Computed values

Q: What does HSE06 ΔSCF on r2SCAN+rVV10 geometries give for a surface In atom (bonded to 5 O, and to S of the adsorbate; 1.2 Å below the adsorbate-free surface's top heavy atom) beside intact adsorbed EtSH on In2O3(111) (bixbyite, clean surface) (areal coverage of 0.56 per square nanometer) (remark: its lab check passed, but had no case like this; its calibration, in a metal, may not carry over; at best metastable, as a reacted form is lower)?
A: The In 3d5/2 BE (vs. E_vac of the adsorbate-free surface, one-point calibration to experiment) is 449.63 eV.